Computed values

Compound	Symmetry	Functional	CIELAB lightness L*	CIE 1976 a* coordinate	CIELAB b*	Chroma (C*ab)
Sr2Cu4Zn3Ga	No. 115	r2SCAN	90	-1	3	3
IrPd	No. 59	r2SCAN	91	0.00	2	2
Sc3ZnO	No. 12	r2SCAN	76	0.00	8	8
LaMgAg2Al	No. 119	r2SCAN	81	4	7	8
Sc8Ni2Ir	No. 12	r2SCAN	74	2	0.00	2
YMg2S3	No. 164	r2SCAN	41	13	-7	15
HgIBr3	No. 12	r2SCAN+rVV10	43	3	-4	5
SrMg2PtGa	I4mm	r2SCAN	85	0.00	11	11
ZrRh6Al5	Cmmm	r2SCAN	73	2	2	3
La2MoC2	No. 136	r2SCAN	76	0.00	4	5
Pd8Zn2In	No. 12	r2SCAN	82	1	5	5
ScHfRuGa	No. 99	r2SCAN	78	1	1	2
FePd2	No. 139	r2SCAN	84	1	4	4
LaMg2SnN	No. 123	r2SCAN	73	-2	1	2
BaMg4Ga2	No. 65	r2SCAN	83	1	2	2
HfNbS4	P2/m	r2SCAN+rVV10	67	-5	11	12